Calculated properties

HSE06 hybrid DFT predicts that Li2CdTe2 (space group P21/m) has a calculated band-gap energy of 1.27 eV.

G0W0+BSE gives Y2ScGaO6 (space group R-3, rhombohedral) a binding energy E_bind of the lowest momentum-direct exciton of 0.805 eV, an excitation energy of the lowest-lying bright excitonic state of 6.151 eV, a lowest photon energy hν with α ≥ 10 μm⁻¹ of 6.112 eV, an optical reflectivity at a wavelength of 589 nm of 11.71 % and a refractive index n (λ = 589 nm) of 2.041.

PET-OMat-S (machine-learned potential) predicts that hexagonal VB2 (-1.6% biaxial strain in the (0001) plane) has a ΔE vs. the undeformed cell of 9.204 meV/atom and a mean biaxial stress (tension positive) of -11.99 GPa.

r2SCAN meta-GGA predicts that Fe7SnAl4 (space group P-3m1, trigonal) has an electronic density of states near the Fermi level (within about 0.4 eV) of 0.628 states/eV per atom, a spin polarisation in the vicinity of the Fermi level of -53.39 % and a max. atomic spin moment ms of 2.698 μ_B.

r2SCAN-L gives Ni2AuIn2 (space group P3m1, trigonal) a V/N of 17.2 Å^3/atom.

r2SCAN meta-GGA predicts that Ga4Al2NSb5 (space group Pm, monoclinic) has an electronic density of states near the Fermi level (within about 0.4 eV) of 0.152 states/eV per atom.

HSE06 hybrid DFT predicts that CsRb3Pd2H8 (space group P-4) has a calculated minimum vertical band gap of 4.277 eV.

r2SCAN meta-GGA predicts that PbCoS2 (space group P4/nmm, tetragonal) (spins alternating (100) planes) (remark: doubtful: it includes the strain energy of another functional's geometry) has an energy relative to the ferromagnetically initialized state of -28.29 meV per Co atom.

DFT (PBEsol) gives MnFe2CoNi2 (space group Pmmm) (on the lattice of MnFe2PtNi2) a magnetization M of 1.91 μB per atom.

r2SCAN+D3(BJ)-ATM predicts that LuSF (space group R-3m, rhombohedral) (+3.38% shear strain between [0001] and [11-20]) has a harmonic mean of the directional hole effective masses of 0.548 m0, a ΔE vs. the undeformed cell of 1.992 meV/atom and a shearing stress of 1.042 GPa.

MACE-MPA-0 (machine-learned potential) predicts that TaNi7 (space group P-6m2, hexagonal) has a ΔEf of -0.13 eV atom⁻¹.

DFT (PBEsol) gives HgZn6S7 (space group R3m, rhombohedral) a me* of 0.15 m0.